First-principles data

Compound  Symmetry  Theory  Result
Cu₂SrF₈  I4̄, #82  r²SCAN  electron effective mass in the ab plane 12 mₑ
Zn₂TlLiO₄  I4̄2m, #121  r²SCAN  electron effective mass in the ab plane 0.21 mₑ; electron effective mass m_e* along the c direction 0.24 mₑ
MgScO(BO3)  Pmc21  r²SCAN  electron effective mass along the a axis 0.74 mₑ; electron effective mass m_e* along the c direction 2.7 mₑ
Li3Mn3CrO8  C2/m  r2SCAN+U  m_e*[010] 1.0 mₑ; electron effective mass along the a axis 3.2 mₑ